Calculated properties

[SevenNet-l3i5 (machine-learned potential)] strontium scandium niobium oxide Sr3ScNbO7 (I4mm, #107): lowest optical phonon at the zone centre (negative if imaginary) = -121.5 cm⁻¹
[DFT (r2SCAN)] MgTiO3 (Pm-3m): lowest optical phonon at the zone centre (negative if imaginary) = -257.3 cm⁻¹